First-principles data

HfO₂ in the orthorhombic Pbcn structure with 6.25% Gd on the cation sublattice and 1.56% charge-compensating vacancies on the O sublattice, polar-phase (111) in-plane lattice, ε_∥ = +2%, this phase in its lowest-energy epitaxial orientation, single quasirandom Hf₃₀Gd₂O₆₃ supercell; r2SCAN+rVV10; CN_eff(Gd): 6.2; average bond length of Gd: 2.309 Å; CN_eff(Hf): 5.8; average bond length of Hf: 2.094 Å; CN_eff(O): 2.9; average bond length of O: 2.102 Å